First-principles data

Q: What does DFT-r2SCAN give for SrRuF6 (P-1)?
A: The bulk modulus is 51 GPa.